Computed values

amorphous In-Ga-Zn oxide (In:Ga:Zn = 2:1:3), O atom (bonded to 4 In at 2.12 to 2.26 Å), defect-free, quenched sample 7
functional: r²SCAN with semicore states
remark: such values missed their lab check; a learned potential made the glass
¹⁷O quadrupolar coupling constant C_Q: 2.00 MHz

amorphous ternary oxide containing indium and zinc in a mole ratio of 1 to 5, O atom (bonded to 1 In and 3 Zn; 3.83 Å from the defect) at an O vacancy (charge 0; the missing O was bonded to 2 In and 2 Zn; nearest metals In at 1.5 Å, Zn at 2.0 Å, In at 2.5 Å, Zn at 2.5 Å and Zn at 3.3 Å)
functional: HSE06 on r²SCAN geometries
remark: such values missed their lab check; a learned potential made the glass; includes a lasting rearrangement of the glass
¹⁷O quadrupolar coupling constant C_Q: -1.37 MHz